Computed values

[rev-vdW-DF2] C6H6-precovered Mo(110) (1.7 C6H6 per nm²) with adsorbed HCOO, 1.75 nm² cell: shortest O–Mo bond length between adsorbate and surface = 2.17 Å, shortest C–Mo bond length between adsorbate and surface = 2.25 Å, length of the O–C bond in the adsorbed state = 1.37 Å, length of the C–H bond in the adsorbed state = 1.10 Å